Computed values

IrAl (CsCl prototype), Σ3 (111)[1-10] symmetric tilt grain boundary, Sn on Al site (solute at the most compressed Al site of the GB, 1 atom per 0.62 nm²) was studied in r2SCAN (remark: not checked against measurements), where its segregation energy from a substitutional site in bulk IrAl (negative if bound) equals -1.74 eV.
An O atom (bonded to 2 Ga and 1 Zn; 2.64 Å from the defect) at an O vacancy holding one H (charge -1; as H on metal; the missing O was bonded to 1 In and 2 Ga; nearest metals Ga at 1.9 Å, Ga at 1.9 Å, Zn at 3.0 Å, Ga at 3.1 Å and Ga at 3.2 Å) in a-In–Ga–Zn–O with cation ratio In:Ga:Zn = 1:2:1 was studied in LAK on r²SCAN geometries (remark: such values missed their lab check; a learned potential made the glass; it may ionize in a larger cell; metals trap two of the electrons, and in HSE06 such forms are almost never as stable as charge +1; includes a lasting rearrangement of the glass), where its quadrupole coupling C_Q of ¹⁷O equals 4.97 MHz.
Within r²SCAN+rVV10, polar orthorhombic (Pca21) HfO2 with C on 1.56% of the anion sites and compensating vacancies on 1.56% of the O sites (stress-free, Hf32CO62 cell) is found to have a density of 10.486 g/cm³ and an effective polar phonon frequency of 302 cm-1.
Within r²SCAN molecular dynamics, one impact of a neutral 5 eV F atom on fluorinated m-HfO2(-111) (18.3 F/nm²) (vertical incidence, aimed 0.1 Å from the highest Hf, line passing 0.54 Å from an F at z = +1.8 Å and 0.10 Å from an Hf at z = 0 (z up from the top), slab 0 K, depth below the host's top atom, negative above) (remark: the total energy wasn't well conserved; one trajectory, not a mean) is found to have a kinetic energy of the slab (at 73.8 fs) of 1.54 eV, a kinetic energy of the slab (at 92.6 fs) of 1.54 eV, a kinetic energy of the slab (at 121 fs) of 2.65 eV, a kinetic energy of the slab (at 148 fs) of 2.21 eV, a kinetic energy of the slab (at 190 fs) of 2.68 eV and a kinetic energy of the slab (at 229 fs) of 2.35 eV.
Within DD-RSH-CAM, the point defect Ir(Pb) in tetragonal PbTiO3 (remark: spin-orbit coupling matters here, and is left out; less sure for a partly filled d or f shell) is found to have a transition level above valence band (+2/+1) of 0.82 eV, a transition level below conduction band (+2/+1) of 3.04 eV, a transition level above valence band (+1/0) of 1.41 eV, a transition level below conduction band (+1/0) of 2.45 eV, a transition level above valence band (0/-1) of 1.80 eV and a transition level below conduction band (0/-1) of 2.06 eV.
An O atom (bonded to 3 In and 1 Zn; 3.97 Å from the defect) at interstitial H (charge +1; as a hydroxyl; nearest metals Ga at 2.6 Å, In at 2.7 Å, In at 2.8 Å, In at 2.9 Å and Zn at 3.3 Å) in a-In–Ga–Zn–O with cation ratio In:Ga:Zn = 5:1:6 was studied in LAK on r²SCAN geometries (remark: such values missed their lab check; a learned potential made the glass), where its quadrupole coupling C_Q of ¹⁷O equals 3.31 MHz.
H transfer from adsorbed cyclo[CH2CH2CHCHCH] to the Rh(100) surface to form adsorbed cyclopentadiene was studied in optB88-vdW//rev-vdW-DF2 (remark: the same calculation in rev-vdW-DF2 missed its lab check), where its activation barrier from the adsorbed reactant equals 0.32 eV.
Within RPBE//r²SCAN+rVV10, the ligand transfer F* + Si(CH3)4 → CH3* + SiF(CH3)3, which hands CH3 to the added Zr atom (originally bonded to 6 F) on β-ZrF4(100) with one extra ZrF4 unit (cell area 1.54 nm²) (remark: r2SCAN+rVV10 missed its lab check on barriers; a lower path may exist) is found to have an activation barrier (from the adsorbed state) of 1.37 eV, a transition-state energy (relative to the separated reactants) of 2.10 eV, a reverse barrier (from the adsorbed products) of 1.28 eV and an overall barrier (largest rise from any state to a later one, desorption included) of 2.10 eV.
The Al(Hf)-Ti(Hf) associate in HfZrO4 in Pc (polar orthorhombic phase, alternating Hf/Zr (001) layers, charge state -1) was studied in r2SCAN, where its Bader charge of Zr (one atom 4.5 Å from the defect's centre) equals 2.66 e and its Bader charge of Zr (one atom 5.3 Å from the defect's centre) equals 2.66 e.
The reaction O-AlEt2* + OH → O-AlEt(OH)* + Et (ligand's substitution by a radical; following O-H* + AlEt3 → O-AlEt2* + C2H6; the grafted Al is bonded to one O and one OH of the surface) on OH-terminated α-Al2O3(0001) with a bridging-OH coverage of 15.3 per nm² (surface supercell of 1.37 nm²) was studied in ωB97M-V//r²SCAN+rVV10 (remark: not checked against measurements), where its reaction energy (from the separated reactants to the separated products) equals -2.45 eV.
Within r2SCAN, rhenium segregated at the Mo(110)∥N-terminated wz-AlN(000-1) coincidence interface (areal solute density 1/0.84 nm⁻², commensurate 6:5 surface cells, θ = 19.5°, ε(AlN) = 1.4%, -0.6%) (remark: this method missed its lab check; an idealized interface, with no sites tried inside the AlN) is found to have a Rice-Wang change in the work of separation per solute atom (negative if embrittling) (solute on the Mo fracture surface) of 0.06 eV and a change in the work of separation per area (solute on the Mo fracture surface) of 0.01 J/m².
Within RPBE//rev-vdW-DF2, Si3H8* → SiH3SiH2* + SiH3* on NiSi2(111) with Si termination and a PF3 precoverage of 1.7 per nm² (A = 1.15 nm²) (remark: only an estimate, as no saddle converged) is found to have an energy of the transition state less that on the clean surface, both relative to the gas of 0.01 eV.
Within LAK on r²SCAN+rVV10 geometries, the 2H polytype of WSe2 (P63/mmc) with oxygen replacing 6.25% of the selenium (2.0×10²¹ dopant atoms per cm³) (periodically doped bulk layered solid, neutral dopants, cell held at the pristine r2SCAN+rVV10 size and shape, no spin-orbit interaction) (remark: the same calculation in HSE06 missed its lab check; other states lie between the host-like edges) is found to have a calculated change in the band gap on doping (between the host-like band edges) of -0.044 eV.
Within rev-vdW-DF2, the reaction CH3CH2OH* → CH3CHOH* + H* on Ir(111) precovered with 1.9 hfac per nm² (1.61 nm² cell, hfac: hexafluoroacetylacetonate) (remark: not checked against measurements) is found to have a reaction energy (each species adsorbed separately) of 0.08 eV.
Within ωB97M-V/C-PCM//B3LYP-D4 with no outer waters and a literature proton hydration energy, the aqueous equilibrium [Zr(C4H4O6)(H2O)6]²⁺ ⇌ [Zr(C4H4O6)(OH)(H2O)4]⁺ + H2O + H⁺ (ligand, in any protonation state: L-tartrate) (remark: the same calculation in ωB97M-V/SMD missed its lab check) is found to have a pKa at 25 °C of -5.8.
Within PBEsol on HSE06 geometries, the Te(Si)-O(i) associate in diamond cubic Si in Fd-3m (charge +1, spin 1/2, about Cs symmetry, nucleus: Si with 3 Si at 2.33 to 2.34 Å and 1 Te at 2.58 Å, 4.44 Å from the atom with the most spin) (remark: probably depends on the cell's size; the isotropic part lacks core polarization) is found to have an isotropic ²⁹Si hyperfine coupling a of -7.71 MHz and an axial ²⁹Si hyperfine coupling b (A∥ = a + 2b) of -5.36 MHz.
Within harmonic transition-state theory on optB88-vdW//rev-vdW-DF2, the reaction Ni(dmap)2* → Ni(CH3N(CH3)CH2C(CH3)O)(dmap)* + H* on Ni/Si-terminated NiSi(111) precovered with 2.6 Si per nm² (1.54 nm² cell, dmap: 1-dimethylamino-2-propoxide) (remark: the same calculation in rev-vdW-DF2 missed its lab check on clean surfaces' barriers; the barrier may be too high, as the path starts above the reactants' lowest state; may be too fast, as any rise to the separated fragments isn't counted) is found to have a log10 of the forward rate constant in s⁻¹ (200 °C) of 3.4, a log10 of the forward rate constant in s⁻¹ (300 °C) of 5.1, a log10 of the forward rate constant in s⁻¹ (400 °C) of 6.3 and a log10 of the reaction probability per collision from the gas (300 °C) of 0.0.
Within r²SCAN on r²SCAN+rVV10 geometries, γ-InSe (R3m) with As on 6.25% of the Se sites (1.1×10²¹ cm⁻³) (bulk layered crystal, periodic array of neutral dopants, site beside 3 In (in its layer's lower half, along z), at the undoped r2SCAN+rVV10 lattice, site symmetry 3m, no spin-orbit coupling) (remark: not checked against measurements; another form is close in energy, and other methods may prefer it) is found to have a Fermi level below the valence band edge (undoped host with as many holes in rigid bands) of 0.465 eV and a density of states at the Fermi level (undoped host with as many holes in rigid bands) of 4.1e+21 per eV per cm³.
An O atom (bonded to 2 Ga and 2 Zn; 3.28 Å from the defect) at an O vacancy holding one H (charge +1; as H on metal; the missing O was bonded to 2 Ga and 1 Zn; nearest metals Ga at 1.8 Å, Ga at 1.9 Å, Zn at 2.6 Å, Zn at 2.9 Å and Ga at 3.3 Å) in amorphous Ga-Zn-O with Ga:Zn = 1:1 was studied in LAK on r²SCAN geometries (remark: such values missed their lab check; a learned potential made the glass), where its quadrupole coupling C_Q of ¹⁷O equals -2.37 MHz.
Within LDA, Sc-doped monoclinic HfO2 (P21/c) with Sc on 12.5% of cation sites and charge-compensating vacancies on 3.12% of O sites (-2% biaxial strain relative to the polar phase's (001) plane, lowest-energy orientation for this phase, one Hf28Sc4O62 SQS cell) (remark: not checked against measurements) is found to have an energy relative to the polar Pca21 film of -28.1 meV per formula unit.
Within LAK on r²SCAN geometries, an O atom (bonded to 4 In; 3.84 Å from the defect) at an O vacancy holding one H (charge -1; as H on metal; the missing O was bonded to 3 In; nearest metals In at 1.7 Å, In at 1.9 Å, In at 2.2 Å, In at 3.3 Å and In at 3.7 Å) in am-In2O3 (remark: such values missed their lab check; a learned potential made the glass; the structure isn't a minimum in HSE06; it may ionize in a larger cell; metals trap two of the electrons, and in HSE06 such forms are almost never as stable as charge +1) is found to have a quadrupole coupling C_Q of ¹⁷O of -1.85 MHz.
The Ca(Al)-H(i) associate in 2H-AlN (net magnetization 0 μB (q = 0), 1 μB (q = -1), metastable geometry for q = -1) was studied in DD-r²SCAN (remark: one charge is never the lowest (negative U)), where its mass-weighted displacement ΔQ between the charge states (0/-1) equals 1.61 amu^½ Å and its largest displacement of an atom between the charge states (0/-1) equals 0.63 Å.
Ru on Zr's site in monoclinic ZrO2 in P21/c (charge -1, spin 1/2, about C1 symmetry, nucleus: Zr with 7 O at 2.05 to 2.27 Å, 3.17 Å from the atom with the most spin) was studied in PBEsol on HSE06 geometries (remark: not checked against measurements), where its quadrupole coupling eQVzz/h of ⁹¹Zr equals -20.2 MHz.
Within r2SCAN, the Cl-Cl pair (Cl off-centre on a vacant Ru site) in Ru in P63/mmc (96-site supercell, Cl pair at 2.84 Å on lattice sites 2.71 Å apart, no neighbours of the host in common, 3 Ru neighbours per Cl) is found to have a change in the relaxation volume on pairing of 0.0 Å³, a largest displacement of a host atom of 0.13 Å, a Bader charge of Cl of -0.48 e, a shortest Cl-Ru distance of 2.30 Å and a displacement of Cl off the lattice site of 0.56 Å.
Within r²SCAN+rVV10, Ru(EtCp)2 adsorbed on bare β-Mo2N(001) (molecularly adsorbed at 0.69 per nm²) (remark: partly dissociated, with a bond stretched by over 18%; the surface is metastable, as it has a lower form) is found to have a shortest bond from adsorbate Ru to surface Mo of 2.35 Å.
solid Pr(diglyme)(hfac)3 (molecular crystal, SG P21/c, 4 f.u./primitive cell, disordered structure treated as ordered) was studied in rev-vdW-DF2 (remark: this method missed its lab check on differences between like compounds; this functional's sublimation energies depend on the pseudopotentials), where its static sublimation energy (no vibrations) equals 156.7 kJ/mol, its sublimation enthalpy at 298 K (estimated as the static energy minus 2RT) equals 151.8 kJ/mol, its energy to separate the crystal into unrelaxed molecules equals 173.6 kJ/mol and its energy change of a free molecule on relaxing from its shape in the crystal equals -16.9 kJ/mol.
a parallel bilayer of Sb2Te3 in AbCaB AbCaB stacking (sites labeled bottom to top, uppercase for anions and lowercase for cations) was studied in HSE06 on r²SCAN+rVV10 geometries (remark: not checked against measurements), where its valence band maximum relative to the vacuum above (at 0.08 of the way from Γ to K) equals -4.997 eV, its share of the valence band maximum on layer 1 from the bottom equals 50 %, its share of the valence band maximum on layer 2 from the bottom equals 50 %, its conduction band minimum relative to the vacuum above (at Γ) equals -4.179 eV, its share of the conduction band minimum on layer 1 from the bottom equals 50 % and its share of the conduction band minimum on layer 2 from the bottom equals 50 %.
Within HSE06, the P(Si)-Ti(Hf) associate in HfSiO4 in I41/amd (charge -3, spin 1, about C1 symmetry, nucleus: Si with 4 O at 1.65 to 1.74 Å and 1 P at 2.33 Å, 3.53 Å from the atom with the most spin) is found to have a net spin on the atom (in its Voronoi cell) of 0.005 electrons, a net s spin on the atom (in its PAW sphere) of 0.001 electrons, a net p spin on the atom (in its PAW sphere) of 0.002 electrons and a net d spin on the atom (in its PAW sphere) of 0.001 electrons.
gaseous GeF4(NMe3) (name: tetrafluoro(trimethylamine)germanium) was studied in G0W0@ωB97X-D3(BJ)//ωB97X-D3(BJ), where its binding energy of occupied level 7 (counted from the highest, with levels of like energy grouped) equals 15.0 eV, its binding energy of occupied level 8 (counted from the highest, with levels of like energy grouped) equals 15.6 eV, its binding energy of occupied level 9 (counted from the highest, with levels of like energy grouped) equals 15.7 eV, its binding energy of occupied level 10 (counted from the highest, with levels of like energy grouped) equals 16.8 eV, its binding energy of occupied level 11 (counted from the highest, with levels of like energy grouped) equals 17.4 eV and its binding energy of occupied level 12 (counted from the highest, with levels of like energy grouped) equals 18.1 eV.
The reaction Zn* + Cl* + HI(g) → ZnI* + HCl(g) at a top Zn atom (originally bonded to 4 Cl) on (100) crystal face of the δ form of ZnCl2 (cell area 1.82 nm²) was studied in RPBE//r²SCAN+rVV10 (remark: not checked against measurements), where its reaction energy of the ligand's uptake equals -0.17 eV.
Within r2SCAN, interstitial O in amorphous Ga-Zn oxide (Ga:Zn = 2:1) (charge 0, as a peroxide ion, with O bonded to Ga at 1.90 Å, and O bonded to Zn at 2.05 Å, Zn at 2.08 Å, Ga at 2.19 Å) (remark: a learned potential made the glass) is found to have a O-O bond length of 1.493 Å, a highest harmonic wavenumber of the defect's atoms, with the host held of 855 cm-1 and a mean Bader charge of that O of -0.71 e.
Within rev-vdW-DF2, an ordered monolayer of the phosphonic acid C6H2F5O3P (R-PO(OH)2 → RPO3H* + H*, R = pentafluorophenyl, H* on a surface anion) on uncovered (10-10) surface of hexagonal wurtzite-type ZnO (1-molecule cell, 2.98 molecules/nm²) (remark: this kind of calculation missed its lab check; such tilts were far too large) is found to have a tilt of the tails from the surface normal of 19 degrees.